Simulation summary

| Formula | Space group | System | Theory | Remark | Result | lab value |
|---|---|---|---|---|---|---|
| Sb4Se3Te3 | P-1 | neutral Sb vacancy (next to 4 Se and 2 Te), 30-atom cell | PBE+D3(BJ) | - | average outward displacement of the defect's nearest neighbors -0.005 Å; largest displacement of a host atom 0.432 Å | - |
| InGaSeTe | R3m | 2D slab, 3 ML | PBE+D3(BJ) | - | cleavage energy 0.3 J/m² | - |
| Ag2Al5(11-20) surface | R-3m | t_film = 5.7 Å | DFT-r2SCAN | doubtful: the cells may differ in a second way, such as a distortion that only some of them made, so their differences needn't come from the stated change | average DOS within approximately ±0.2 eV of the Fermi level 0.382 states/eV per atom | - |
| Al4Sb3Bi | Pmm2 | - | PET-MAD-S 1.6 (machine-learned potential) | - | Voigt–Reuss–Hill shear modulus 26.36 GPa; aggregate Young's modulus Y (VRH) 67.18 GPa; maximum zone-centre phonon frequency ω_max of the modelled cell 330.6 cm⁻¹; Hill-averaged Poisson ratio 0.274; isotropic aggregate VP 4.252 km/s; isotropic aggregate VS 2.371 km/s | - |
| CoPt3Ge2Si2 | Pm | neutral Co-on-Si antisite (6-fold site), 32-atom cell | DFT-r2SCAN | - | average DOS within approximately ±0.4 eV of the Fermi level 0.268 states/eV per atom; spin polarisation of the electronic states near the Fermi level -4.82 %; total magnetic moment per cell 3.945 Bohr magnetons; max. atomic spin moment ms 2.213 Bohr magnetons | - |
| In6P3Sb2As | P31m | - | DFT-PBEsol | doubtful: the k-mesh, or the interpolation on it, may be too coarse | Voigt–Reuss–Hill shear modulus 22.19 GPa; aggregate Young's modulus Y (VRH) 58.58 GPa; Hill-averaged Poisson ratio 0.320; HV (empirical estimate) 3.350 GPa; isotropic aggregate VP 3.978 km/s; isotropic aggregate VS 2.046 km/s | - |
| In2AlAsSb2(010) surface | Imm2 | t_film = 13.2 Å | PET-OMAD-S (machine-learned potential) | - | surface energy per unit area 0.4 J/m² | - |
| Cd4H5F3 | P-43m | - | DFT-PBEsol | - | calculated Eg 0.6 eV | - |
| hexagonal Laves phase HfAl2 | - | - | DFT (LDA) | - | average DOS within approximately ±0.4 eV of the Fermi level 0.356 states/eV per atom | - |
| SnSi2CGe2 | P3m1 | neutral Sn-on-Ge antisite (next to 4 Si), 24-atom cell | DFT-r2SCAN | - | average outward displacement of the defect's nearest neighbors 0.113 Å; largest displacement of a host atom 0.199 Å | - |
| Al2GaP2As | Imm2 | (010) surface, 11.7 Å film | HSE06@PBE | - | calculated Eg 1.7 eV | - |
| TiVCu3In3 | P4mm | neutral vacancy on the Ti sublattice, 32-atom cell, chemical potentials of the pure elements | MACE-MPA-0 (machine-learned potential) | - | formation energy 0.9 eV | - |
| VNbO4 | Pmma | - | DFT (LDA) | doubtful: it includes the strain energy of another functional's geometry | ΔEf -2.7 eV per atom | - |
| CsNaF2 | R-3m | (11-20) surface, 5.7 Å film | HSEsol | - | ionisation energy 6.6 eV | - |
| YFe2B2 | I4/mmm | - | DFT-PBEsol | - | theoretical density 6.235 g/cc; mean NN distance 2.171 Å; mean separation ⟨d⟩ between iron and its 4 closest neighbors 1.985 Å | - |
| HfTiSi2 | Pmc21 | (010) surface, 15.3 Å film | vdW-DF-cx | doubtful: it includes the strain energy of another functional's geometry | surface energy per unit area 2.8 J/m² | - |
| SrCaTi2O6(100) surface | I-42m | t_film = 8.2 Å | DFT-r2SCAN | - | CBM depth below vacuum 3.5 eV | - |
| Sn3S2Se4 | Cm | - | PBE+D3(BJ) | - | a-axis lattice constant 13.55 Å; b lattice parameter 3.780 Å; c-axis lattice parameter 8.842 Å; theoretical density 5.551 g/cc; mean NN distance 2.652 Å; β (conventional cell) 103.5 deg | - |
| TaVWSi6(110) surface | I4mm | t_film = 6.8 Å | DFT-PBEsol | - | surface energy per unit area 2.4 J/m² | - |
| AlBN2(11-20) surface | P3m1 | t_film = 5.7 Å | PBEsol+D3(BJ) | - | ionisation energy 5.1 eV | - |
| Li2TaNbO6 | R3 | - | PET-MAD-S 1.6 (machine-learned potential) | - | cell volume per atom 11 A^3/atom | - |
| BaHfTe3(100) surface | Pnma | t_film = 12.0 Å | DFT-PBEsol | - | calculated Eg^dir 0.614 eV | - |
| SiO2 (silica) | P2_1 | (100) facet, t_film = 13.0 Å | DFT-r2SCAN | - | surface energy per unit area 1.9 J/m² | SiO2 (amorphous): mean surface energy = 0.259 J/m² (296 K, surface enthalpy, dried precipitated silica gel, heat of solution calorimetry) |
| Si2GeSn(11-20) surface | P3m1 | hydrogen-terminated film, 8.2 Å thick | rVV10 | - | CBM depth below vacuum 3.5 eV | - |
| W3S5Se | - | neutral vacancy on the S sublattice (site 5 of 5) in a sheet, 27-atom host supercell | DFT-PBE | doubtful | CBM depth below vacuum 4.1 eV | - |
| Li3AlGa2O6(100) surface | C2/m | t_film = 8.4 Å | PBE+D3(BJ) | doubtful: it includes the strain energy of another functional's geometry | surface energy per unit area 2.6 J/m² | - |
| SeS (selenium monosulfide) | P4/mmm | (001) facet, t_film = 11.0 Å | DFT-r2SCAN | - | average DOS within approximately ±0.2 eV of the Fermi level 0.414 states/eV per atom | - |
| Ti2CN | P4/mmm | - | DFT-PBE | - | average DOS within approximately ±0.2 eV of the Fermi level 0.319 states/eV per atom; mean magnitude of the group velocity on the Fermi surface 5.933 10⁵ m/s | - |
| WMoSe3Te | P3m1 | neutral Se antisite on the Te site, 24-atom host supercell | DFT-PBE | - | calculated max. energy gap near EF 0.722 eV; calculated energy separation between the highest filled and lowest empty states 0.722 eV | - |
| Pb4SnSe5(110) surface | I4/mmm | t_film = 12.1 Å | DFT (LDA) | - | ionisation energy 4.4 eV | - |
| CoNiSi4(110) surface | I4_1/amd | t_film = 7.6 Å | DFT-PBE | - | mean NN distance 2.325 Å; separation of the film's two opposite outermost atomic planes 5.844 Å; shortest nearest-neighbor distance 2.291 Å | - |
| WMoGe2Si2 | P4mm | Ga substitutional on Ge (next to 1 Mo, 5 Si and 4 W), 25% Ga doping | TPSS | - | average DOS within approximately ±0.4 eV of the Fermi level 0.249 states/eV per atom | - |